Computed values

Q: What does DFT (r2SCAN) give for Zr3AlB4 (Pmmm)?
A: The elastic constant (C11) is 431 GPa, the elastic constant (C12) is 107 GPa, the elastic constant (C13) is 83.5 GPa, the elastic constant (C22) is 318 GPa, the elastic constant (C23) is 130 GPa and the elastic constant (C33) is 285 GPa.

Task: estimate the r2SCAN+U result for orthorhombic SrNi₂Ti₂O₇ (#42).
Answer: elastic constant (C11) 266 GPa, elastic constant (C12) 102 GPa, elastic constant (C13) 66.4 GPa, elastic constant (C22) 256 GPa, elastic constant (C23) 98.6 GPa and elastic constant (C33) 237 GPa

Task: estimate the DFT (r2SCAN) result for monoclinic Sr₃InGa₃ (#12).
Answer: elastic constant (C46) 2.5 GPa

Q: What does DFT (r2SCAN) give for monoclinic Nb₂Co₃B₂ (#12)?
A: The elastic constant (C11) is 468 GPa, the elastic constant (C12) is 199 GPa, the elastic constant (C13) is 93.0 GPa, the elastic constant (C22) is 377 GPa, the elastic constant (C23) is 175 GPa and the elastic constant (C33) is 445 GPa.

Q: What does DFT (r2SCAN) give for orthorhombic MgOs₃B₄ (#63)?
A: The elastic constant (C11) is 551 GPa, the elastic constant (C12) is 179 GPa, the elastic constant (C13) is 122 GPa, the elastic constant (C22) is 509 GPa, the elastic constant (C23) is 195 GPa and the elastic constant (C33) is 558 GPa.

Task: estimate the DFT (r2SCAN) result for monoclinic WMn₂P₁₂ (#15).
Answer: elastic constant (C46) 14.5 GPa

Task: estimate the r2SCAN+rVV10 result for rhombohedral LaYSbTe (#160).
Answer: elastic constant (C11) 107 GPa, elastic constant (C12) 32.1 GPa, elastic constant (C13) 48.5 GPa, elastic constant (C33) 88.0 GPa, elastic constant (C44) 53.1 GPa and elastic constant (C14) 23.0 GPa

Task: estimate the DFT (r2SCAN) result for cubic Li (metallic lithium) (#225).
Answer: elastic constant (C11) 15.4 GPa, elastic constant (C12) 11.8 GPa and elastic constant (C44) 8.8 GPa